1. MgLi4Se3 (space group Imm2): DFT (r2SCAN) clamped-ion permittivity ε∞ computed with the r2SCAN functional 3.99
2. PdRaI6 (space group R-3): r2SCAN+rVV10 average volume per atom 37 Å3/atom
3. CrLiGe2O6 (space group C2/c): DFT (r2SCAN) mass density 4.73 g/cc, decomposition energy (negative if stable) 30 meV atom⁻¹, E_coh 5.04 eV per atom
4. B2 HfRu (space group Pm-3m): DFT (r2SCAN) bulk modulus K 209 GPa
5. ReWB (space group Fmmm): DFT (r2SCAN) mass density 17.78 g/cc, E_coh 7.48 eV per atom, density of states at the Fermi energy 0.56 per eV per atom
6. zincblende MgSe: hybrid DFT (HSE06) calculated electronic band gap 3.7 eV [measured: band gap = 4.05 eV (zinc blende, 300 K)]
7. Li2SiF6 (space group P312): hybrid DFT (HSE06) calculated electronic band gap 10.9 eV
8. PtNiHf2 (space group P2_1/m), spin polarization neglected: DFT (r2SCAN) mass density 14.56 g/cc, E_coh 6.60 eV per atom, density of states at the Fermi energy 0.558 per eV per atom